Calculated properties

Compound & Space group & System & Theory & Result \\
\hline
hexagonal La$_{2}$PtPdP$_{2}$ & P$\bar{6}$m2 & neutral V$_\text{La}$, 24-atom cell, from the pure elements & SG4 & formation energy 4.87 eV \\
orthorhombic SnGe$_{13}$ & Imm2 & - & GGA-PBEsol & lattice constant a 4.059 Å; b 28.42 Å; lattice constant c 5.737 Å \\